Calculations on N diffusing outward at the Ta(110) surface (1.6 N atoms/nm², from its most stable site 2.15 to 4.3 Å deep to that up to 2.15 Å deep) with rev-vdW-DF2 + harmonic transition-state theory yield a rate constant at 200 °C expressed as log₁₀(k/s⁻¹) of -7.5, a rate constant at 300 °C expressed as log₁₀(k/s⁻¹) of -3.9 and a rate constant at 400 °C expressed as log₁₀(k/s⁻¹) of -1.4.